- Ni2Ru5Si4 (P3m1, trigonal): PET-OMat-S (machine-learned potential) Hill shear modulus 51.85 GPa, Hill-averaged Young's modulus 144.3 GPa, stiffness matrix element C11 333.9 GPa, stiffness matrix element C12 198.1 GPa, stiffness matrix element C13 152.5 GPa, stiffness matrix element C33 321.1 GPa
- RbKPb2As2 (P3m1): PET-MAD-S 1.6 (machine-learned potential) Hill shear modulus 14.75 GPa, Hill-averaged Young's modulus 36.75 GPa, stiffness matrix element C11 43.01 GPa, stiffness matrix element C12 15.77 GPa, stiffness matrix element C13 15.39 GPa, stiffness matrix element C33 38.20 GPa
- Al2Ga3N2P3 (Cm, monoclinic): SevenNet-0 (machine-learned potential) Hill shear modulus 33.69 GPa, Hill-averaged Young's modulus 88.79 GPa, Poisson's ratio (Voigt–Reuss–Hill average) 0.318, Vickers hardness predicted by an empirical model 5.087 GPa, polycrystalline longitudinal elastic wave velocity vl 5.797 km/s, isotropic aggregate VS 2.995 km/s
- Au2Rh2Sr4CN (I4/mmm, tetragonal): MACE-MPA-0 (machine-learned potential) Hill shear modulus 24.63 GPa, Hill-averaged Young's modulus 64.04 GPa, stiffness matrix element C11 66.33 GPa, stiffness matrix element C12 31.83 GPa, stiffness matrix element C13 28.86 GPa, stiffness matrix element C33 223.6 GPa